Computed values

When the initial uptake of tricarbonyl(trimethylenemethane)ruthenium after the inhibitor 3-hexyne (100 Pa; a layer with a one-molecule gap in each cell wherever it stays) on bare Ru(0001) versus amorphous TiO2 with 4.1 OH per nm² (precursor at 10 Pa) is calculated with transition-state theory on optB88-vdW//r²SCAN+rVV10 (no better than guessing on published processes) (remark: r2SCAN+rVV10 missed its lab check on sticking probabilities; first steps on ideal surfaces, not a film's selectivity; one patch of a glass that a learned potential made; the limits are for a further step that takes 1 s or no time; this approach missed its lab check on selectivity; uptake on Ru(0001) is rough; uptake on TiO2 is rough), the lower limit of log_10[R_uptake(Ru(0001))/R_uptake(TiO2)] at 350 °C is -5.7 and the upper estimate of log10 of the uptake rate on Ru(0001) relative to TiO2 at 350 °C is -3.7.